DFT results

With r2SCAN+D3(BJ), we obtain for 2H-AlAgO$_{2}$ ((11$\bar{2}$0) plane strained biaxially by +0.75%) an energy relative to the unstrained cell of 1.705 meV/atom and a mean in-plane stress, positive in tension of 3.300 GPa. With HISS+SOC, we obtain for Al$_{3}$Ga$_{2}$InP$_{6}$ (P3m1) a calculated smallest direct gap of 2.380 eV and a hole mass (harmonic mean over directions) of 0.409 m_e. Calculations on Ga2In2As2PSb (P2) with SevenNet-l3i5 (machine-learned potential) yield a lowest optical phonon at the zone centre (negative if imaginary) of 55.73 cm⁻¹. With HSE06, we obtain for TiAgAl5 (P4/mmm) a calculated band gap of 0.00 eV. With N12-SX, we obtain for Al$_{2}$RhPt$_{3}$Y$_{2}$ (P3m1) a calculated band gap of 0.00 eV. Calculations on Tl$_{3}$SCl (C2/m) with HSE06 yield a calculated smallest direct gap of 1.507 eV. With HSE06, we obtain for ZnMgS$_{2}$ (P$\bar{4}$m2) ((001) plane strained biaxially by +2%, remaining dimensions unchanged) a calculated smallest direct gap of 3.482 eV. Calculations on CaIn3 (Pm-3m) with HSEsol yield a volume of 24.9 Å³/atom.